First-principles data

Crystal & System & Theory & Remark & Initial-state In 1s binding-energy shift (relative to its element's mean in the defect-free film) [eV] & Initial-state In 1s binding-energy shift (relative to the same atom without the defect) [eV] \\
\hline
non-crystalline In–Ga–Zn oxide with [In]:[Ga]:[Zn] = 2:1:1 & In atom (bonded to 6 O; to 5 O without the defect; 2.56 Å from the defect) at an O vacancy holding two H (charge +2; as one H on metal and a hydroxyl; the missing O was bonded to 1 In, 1 Ga and 1 Zn; nearest metals Ga at 1.8 Å, Zn at 2.1 Å, In at 2.1 Å, Ga at 3.0 Å and Zn at 3.6 Å) & DFT-r2SCAN & not checked against measurements; a learned potential made the glass; includes a lasting rearrangement of the glass; without the cell's charged background, about 0.2 eV higher per unit of positive charge; with the core hole its sign may differ & -0.03 & -0.20 \\
non-crystalline In–Ga–Zn oxide with [In]:[Ga]:[Zn] = 1:1:2 & In atom (bonded to 6 O; 3.91 Å from the defect) at interstitial H (charge -1; as H on metal; nearest metals Zn at 1.6 Å, Zn at 1.9 Å, Zn at 2.6 Å, Ga at 2.8 Å and Zn at 3.2 Å) & DFT-r2SCAN & not checked against measurements; a learned potential made the glass; usually not the lowest form at this charge; without the cell's charged background, about 0.2 eV higher per unit of positive charge; with the core hole its sign may differ & 0.11 & -0.18 \\
amorphous In-Ga-Zn oxide (In:Ga:Zn = 3:1:2) & In atom (bonded to 5 O and 1 H; to 5 O without the defect; 1.90 Å from the defect) at an O vacancy holding two H (charge 0; as two H on metals; the missing O was bonded to 1 In, 1 Ga and 2 Zn; nearest metals Zn at 1.9 Å, Ga at 1.9 Å, Zn at 2.2 Å, In at 2.8 Å and Ga at 3.4 Å) & DFT-r2SCAN & not checked against measurements; a learned potential made the glass; with the core hole its sign may differ & -0.21 & -0.99 \\
a-InGaZnO$_{4}$ & In atom (with a share of the trapped electrons; neighbours O at 2.13, 2.15, 2.17 and 2.22 Å; nearest metal Ga at 2.74 Å; 5.53 Å from the defect) at interstitial H (charge -1; as a hydroxyl; nearest metals Ga at 2.5 Å, Ga at 2.7 Å, In at 2.7 Å, Zn at 2.7 Å and Ga at 2.8 Å) & DFT-r2SCAN & not checked against measurements; a learned potential made the glass; it may ionize in a larger cell; metals trap two of the electrons, and in HSE06 such forms are almost never as stable as charge +1; includes a lasting rearrangement of the glass; without the cell's charged background, about 0.2 eV higher per unit of positive charge; with the core hole its sign may differ & 0.03 & 0.22 \\
non-crystalline In-Ga oxide of metal composition In:Ga = 3:1 & In atom (bonded to 6 O; to 5 O without the defect; 3.92 Å from the defect) at an O vacancy (charge 0; the missing O was bonded to 2 In and 1 Ga; nearest metals Ga at 1.6 Å, In at 2.0 Å, In at 2.6 Å, In at 2.9 Å and In at 3.7 Å) & DFT-r2SCAN & not checked against measurements; a learned potential made the glass; with the core hole its sign may differ & 0.07 & 0.09 \\
non-crystalline In-Zn oxide of metal composition In:Zn = 2:1 & In atom (bonded to 5 O; to 6 O without the defect; 2.85 Å from the defect) at an O vacancy (charge +2; the missing O was bonded to 3 In and 1 Zn; nearest metals Zn at 1.9 Å, In at 2.1 Å, In at 2.4 Å, In at 2.9 Å and In at 3.3 Å) & DFT-r2SCAN & not checked against measurements; a learned potential made the glass; includes a lasting rearrangement of the glass; without the cell's charged background, about 0.2 eV higher per unit of positive charge; with the core hole its sign may differ & -0.15 & 0.30 \\
a-In$_{2}$O$_{3}$ & In atom (bonded to 6 O; 3.68 Å from the defect) at interstitial H (charge -1; as H on metal; nearest metals In at 1.9 Å, In at 2.0 Å, In at 2.9 Å, In at 3.1 Å and In at 3.1 Å) & DFT-r2SCAN & not checked against measurements; a learned potential made the glass; usually not the lowest form at this charge; without the cell's charged background, about 0.2 eV higher per unit of positive charge; with the core hole its sign may differ & -0.16 & 0.01 \\
non-crystalline In–Ga–Zn oxide with [In]:[Ga]:[Zn] = 1:3:2 & In atom (bonded to 6 O; 3.25 Å from the defect) at interstitial H (charge -1; as a hydroxyl; nearest metals Ga at 2.4 Å, Ga at 2.5 Å, Ga at 2.5 Å, Ga at 2.7 Å and In at 3.3 Å) & DFT-r2SCAN & not checked against measurements; a learned potential made the glass; it may ionize in a larger cell; metals trap two of the electrons, and in HSE06 such forms are almost never as stable as charge +1; without the cell's charged background, about 0.2 eV higher per unit of positive charge; with the core hole its sign may differ & 0.21 & 0.01 \\
amorphous In-Ga-Zn oxide (In:Ga:Zn = 4:1:1) & In atom (bonded to 4 O; 3.51 Å from the defect) at an O vacancy (charge 0; the missing O was bonded to 4 In; nearest metals In at 1.7 Å, In at 1.9 Å, In at 2.4 Å, In at 2.7 Å and In at 3.5 Å) & DFT-r2SCAN & not checked against measurements; a learned potential made the glass; with the core hole its sign may differ & -0.12 & 0.15 \\
non-crystalline In–Ga–Zn oxide with [In]:[Ga]:[Zn] = 2:1:3 & In atom (bonded to 5 O; 2.66 Å from the defect) at interstitial H (charge +1; as a hydroxyl; nearest metals Ga at 2.4 Å, In at 2.6 Å, In at 2.7 Å, In at 2.8 Å and In at 3.1 Å) & DFT-r2SCAN & not checked against measurements; a learned potential made the glass; without the cell's charged background, about 0.2 eV higher per unit of positive charge; with the core hole its sign may differ & 0.28 & 0.07 \\
amorphous In-Ga-Zn oxide (In:Ga:Zn = 4:2:3) & In atom (with a share of the trapped electrons; neighbours O at 2.10, 2.25 and 2.25 Å; nearest metal Zn at 2.67 Å; 2.65 Å from the defect) at interstitial H (charge -1; as a hydroxyl; nearest metals Zn at 2.5 Å, In at 2.5 Å, In at 2.5 Å, In at 2.7 Å and Zn at 2.9 Å) & DFT-r2SCAN & not checked against measurements; a learned potential made the glass; it may ionize in a larger cell; metals trap two of the electrons, and in HSE06 such forms are almost never as stable as charge +1; without the cell's charged background, about 0.2 eV higher per unit of positive charge; with the core hole its sign may differ & 0.27 & 0.08 \\
non-crystalline In-Ga oxide of metal composition In:Ga = 2:1 & In atom (bonded to 6 O; 3.08 Å from the defect) at an O vacancy holding two H (charge +2; as one H on metal and a hydroxyl; the missing O was bonded to 3 In and 1 Ga; nearest metals In at 2.1 Å, Ga at 2.1 Å, In at 2.4 Å, In at 2.6 Å and In at 3.3 Å) & DFT-r2SCAN & not checked against measurements; a learned potential made the glass; without the cell's charged background, about 0.2 eV higher per unit of positive charge; with the core hole its sign may differ & 0.01 & 0.06 \\
non-crystalline In–Ga–Zn oxide with [In]:[Ga]:[Zn] = 2:1:2 & In atom (bonded to 5 O; 3.67 Å from the defect) at an O vacancy (charge +2; the missing O was bonded to 1 Ga and 3 Zn; nearest metals Ga at 1.8 Å, Zn at 2.0 Å, Zn at 2.2 Å, Zn at 2.7 Å and In at 3.6 Å) & DFT-r2SCAN & not checked against measurements; a learned potential made the glass; without the cell's charged background, about 0.2 eV higher per unit of positive charge; with the core hole its sign may differ & 0.51 & 0.21 \\
non-crystalline In–Ga–Zn oxide with [In]:[Ga]:[Zn] = 5:1:6 & In atom (bonded to 6 O; 3.06 Å from the defect) at interstitial H (charge -1; as a hydroxyl; nearest metals Zn at 2.3 Å, Zn at 2.4 Å, In at 2.7 Å, In at 2.7 Å and In at 3.1 Å) & DFT-r2SCAN & not checked against measurements; a learned potential made the glass; metals trap two of the electrons, and in HSE06 such forms are almost never as stable as charge +1; includes a lasting rearrangement of the glass; without the cell's charged background, about 0.2 eV higher per unit of positive charge; with the core hole its sign may differ & 0.14 & -0.11 \\
non-crystalline In–Ga–Zn oxide with [In]:[Ga]:[Zn] = 3:1:1 & In atom (with a share of the trapped electrons; neighbours O at 2.17, 2.17, 2.18 and 2.40 Å; nearest metal Zn at 2.75 Å; 1.66 Å from the defect) at an O vacancy (charge 0; the missing O was bonded to 2 In and 2 Zn; nearest metals In at 1.7 Å, Zn at 2.1 Å, In at 2.2 Å, Zn at 2.6 Å and Ga at 3.2 Å) & DFT-r2SCAN & not checked against measurements; a learned potential made the glass; with the core hole its sign may differ & 0.46 & 0.63 \\
non-crystalline In–Ga–Zn oxide with [In]:[Ga]:[Zn] = 1:1:4 & In atom (bonded to 5 O; 2.48 Å from the defect) at an O vacancy holding two H (charge 0; as two H on metals; the missing O was bonded to 4 Zn; nearest metals Zn at 1.9 Å, Zn at 2.0 Å, Zn at 2.1 Å, Zn at 2.1 Å and Zn at 3.7 Å) & DFT-r2SCAN & not checked against measurements; a learned potential made the glass; includes a lasting rearrangement of the glass; with the core hole its sign may differ & -0.01 & -0.13 \\
non-crystalline In–Ga–Zn oxide with [In]:[Ga]:[Zn] = 5:1:3 & In atom (bonded to 6 O; to 5 O without the defect; 2.80 Å from the defect) at interstitial H (charge +1; as a hydroxyl; nearest metals Zn at 2.2 Å, Ga at 2.4 Å, In at 2.5 Å, In at 2.8 Å and In at 2.9 Å) & DFT-r2SCAN & not checked against measurements; a learned potential made the glass; without the cell's charged background, about 0.2 eV higher per unit of positive charge; with the core hole its sign may differ & 0.23 & 0.30 \\
amorphous In-Ga-Zn oxide (In:Ga:Zn = 2:3:1) & In atom (bonded to 5 O; 2.86 Å from the defect) at interstitial H (charge +1; as a hydroxyl; nearest metals In at 2.7 Å, In at 2.8 Å, In at 2.9 Å, In at 2.9 Å and In at 3.0 Å) & DFT-r2SCAN & not checked against measurements; a learned potential made the glass; without the cell's charged background, about 0.2 eV higher per unit of positive charge; with the core hole its sign may differ & 0.01 & 0.04 \\
amorphous In-Ga oxide (In:Ga = 1:2) & In atom (bonded to 5 O; 3.47 Å from the defect) at interstitial H (charge -1; as H on metal; nearest metals Ga at 1.5 Å, In at 3.0 Å, In at 3.0 Å, Ga at 3.1 Å and Ga at 3.2 Å) & DFT-r2SCAN & not checked against measurements; a learned potential made the glass; usually not the lowest form at this charge; without the cell's charged background, about 0.2 eV higher per unit of positive charge; with the core hole its sign may differ & -0.28 & 0.13 \\
non-crystalline In–Ga–Zn oxide with [In]:[Ga]:[Zn] = 10:1:1 & In atom (bonded to 6 O; 3.84 Å from the defect) at an O vacancy holding one H (charge -1; as H on metal; the missing O was bonded to 4 In; nearest metals In at 1.7 Å, In at 1.9 Å, In at 2.2 Å, In at 3.1 Å and In at 3.7 Å) & DFT-r2SCAN & not checked against measurements; a learned potential made the glass; it may ionize in a larger cell; metals trap two of the electrons, and in HSE06 such forms are almost never as stable as charge +1; without the cell's charged background, about 0.2 eV higher per unit of positive charge; with the core hole its sign may differ & -0.05 & -0.05 \\
amorphous In-Zn oxide (In:Zn = 1:5) & In atom (neighbours O at 2.12, 2.16, 2.19 and 2.32 Å; H at 1.82 Å; nearest metal Zn at 3.06 Å; 1.82 Å from the defect) at an O vacancy holding one H (charge +1; as H on metal; the missing O was bonded to 3 In; nearest metals In at 2.1 Å, In at 2.2 Å, In at 2.9 Å, In at 3.5 Å and Zn at 3.6 Å) & DFT-r2SCAN & not checked against measurements; a learned potential made the glass; without the cell's charged background, about 0.2 eV higher per unit of positive charge; with the core hole its sign may differ & 0.46 & 0.12 \\
non-crystalline In–Ga–Zn oxide with [In]:[Ga]:[Zn] = 3:2:1 & In atom (bonded to 6 O; to 5 O without the defect; 3.95 Å from the defect) at interstitial H (charge -1; as a hydroxyl; nearest metals Zn at 2.6 Å, Ga at 2.6 Å, In at 2.8 Å, Ga at 2.9 Å and Zn at 3.3 Å) & DFT-r2SCAN & not checked against measurements; a learned potential made the glass; metals trap two of the electrons, and in HSE06 such forms are almost never as stable as charge +1; includes a lasting rearrangement of the glass; without the cell's charged background, about 0.2 eV higher per unit of positive charge; with the core hole its sign may differ & -0.08 & -0.05 \\
non-crystalline In-Zn oxide of metal composition In:Zn = 1:1 & In atom (bonded to 6 O; 3.95 Å from the defect) at an O vacancy holding two H (charge +2; as one H on metal and a hydroxyl; the missing O was bonded to 3 In and 1 Zn; nearest metals Zn at 1.9 Å, In at 2.2 Å, In at 2.2 Å, In at 2.7 Å and Zn at 3.3 Å) & DFT-r2SCAN & not checked against measurements; a learned potential made the glass; the structure isn't a minimum in HSE06; without the cell's charged background, about 0.2 eV higher per unit of positive charge; with the core hole its sign may differ & -0.10 & 0.03 \\
non-crystalline In-Zn oxide of metal composition In:Zn = 5:1 & In atom (bonded to 5 O; 2.84 Å from the defect) at interstitial H (charge -1; as a hydroxyl; nearest metals Zn at 2.5 Å, In at 2.6 Å, In at 2.8 Å, In at 2.9 Å and In at 2.9 Å) & DFT-r2SCAN & not checked against measurements; a learned potential made the glass; it may ionize in a larger cell; metals trap two of the electrons, and in HSE06 such forms are almost never as stable as charge +1; includes a lasting rearrangement of the glass; without the cell's charged background, about 0.2 eV higher per unit of positive charge; with the core hole its sign may differ & 0.33 & 0.24 \\